| Crystal | System | Method | Remark | Quadrupole coupling C_Q of ¹¹⁵In [MHz] | Field-gradient asymmetry η |
|---|---|---|---|---|---|
| low-density non-crystalline InGaZnO4 (mass density 5.53 g/cm³) | In atom (bonded to 5 O; to 6 O without the defect; 2.56 Å from the defect) at an O vacancy (charge 0; the missing O was bonded to 3 In and 1 Ga; nearest metals In at 1.5 Å, Ga at 1.8 Å, In at 2.6 Å, In at 2.7 Å and Ga at 3.2 Å) | r²SCAN | such values missed their lab check, which had only other elements; a learned potential made the glass; includes a lasting rearrangement of the glass | 186 | 0.47 |